First-principles data

Nb3Ni2Si (Imma), (010) surface, no spin by r²SCAN => E$_{surf}$ 2.47 J/m²
Ga3O3(PO4) (R3m) by r²SCAN => calculated density 4.81 g/cm³, formation energy ΔE$_{cp}$ relative to the most competing phases -2 meV per atom, cohesive energy of the solid 5.10 eV/atom; vs experiment: density 4.843 g/cm³ (trigonal, calculated from X-ray cell)